DFT results

r2SCAN+U run on Fe3Cr2O6 (space group P-1) finished: formation energy from the elements = -1.80 eV atom⁻¹
DFT-r2SCAN run on LaCsS₂ (space group R3̄m) finished: formation energy from the elements = -2.18 eV atom⁻¹
r2SCAN+U run on CoLuI₄F (space group P4̄2c) finished: formation energy from the elements = -1.52 eV atom⁻¹
DFT-PBE run on MnCo₂O₅ (space group C2/c) finished: formation energy from the elements = -1.23 eV atom⁻¹
DFT-r2SCAN run on Pt₃Zr₅Hf (space group Fmmm) finished: formation energy from the elements = -0.82 eV atom⁻¹
DFT-PBE run on Cs2LiGdI6 (space group R-3m) finished: formation energy from the elements = -1.47 eV atom⁻¹
r2SCAN+U run on orthorhombic perovskite CrScO₃ finished: formation energy from the elements = -3.14 eV atom⁻¹
DFT-r2SCAN run on AgPdYGe₂ (space group I4̄m2) finished: formation energy from the elements = -0.61 eV atom⁻¹
DFT-r2SCAN run on Zn₅Pd₄Rh (space group P4/m), non-spin-polarized finished: formation energy from the elements = -0.59 eV atom⁻¹
DFT-r2SCAN run on BiPd₂Lu (space group Fm3̄m) finished: formation energy from the elements = -0.73 eV atom⁻¹
DFT-r2SCAN run on CaLiC₂N (space group Cm) finished: formation energy from the elements = -0.55 eV atom⁻¹
DFT-r2SCAN run on ZnMoV₂ (space group Fm3̄m) finished: formation energy from the elements = -0.06 eV atom⁻¹